1. cubic CuRh2Te4(311) surface (Fd-3m): r2SCAN surface energy 0.68 J/m²
2. triclinic MoGa15Ge4Sb8Te4(-111) surface (P1): r2SCAN+rVV10 surface energy 0.78 J/m²